Calculated properties

## Si0.5Ge0.5(100) with every Si–Ge dimer saturated by OH (on Si) and H (on Ge), adjacent dimers in a row oppositely oriented, Al atom (in C5H13AlO; bonded to 2 C and O, and to O of the surface) of reacted AlMe2(OiPr) (turned into C5H14AlO2 (with OH from the slab, on Si)), adsorbed at an areal density of 0.82/nm²
r²SCAN+rVV10 results
remark: one random arrangement of the alloy; other products may be lower
shortest bond length Al-C: 1.96 Å
longest bond length Al-C: 1.98 Å
bond length Al-O: 1.98 Å
bond length Al-O (to the surface): 1.77 Å
height above the adsorbate-free surface's top heavy atom: 1.6 Å